DFT results

monoclinic Cs2OsO2Br4 (C2/m, #12) was studied in DFT (r2SCAN), where its calculated smallest valence-to-conduction band gap at the same k-point equals 1.996 eV.

Within PBEsol+DMFT, trigonal VTe2 (P-3m1, #164) (+3.6% shear strain between [1-100] and [0001]) is found to have a highest long-lived on-site d-electron moment in the paramagnetic (PM) phase of 1.238 μ_B, a largest unscreened (instantaneous) d-shell local moment of 2.212 μ_B and a quasiparticle mass enhancement of 2.237.

Be5CdTe6 (P31m) was studied in optPBE-vdW, where its V/N equals 25.0 Å³ per atom.

TiGeSi2O8 (Immm) (-1.6% biaxial strain in the (001) plane) was studied in rigid-ion Morse (force field), where its energy difference ΔE with respect to the unstrained lattice equals 10.32 meV/atom and its mean biaxial stress (tension positive) equals -11.67 GPa.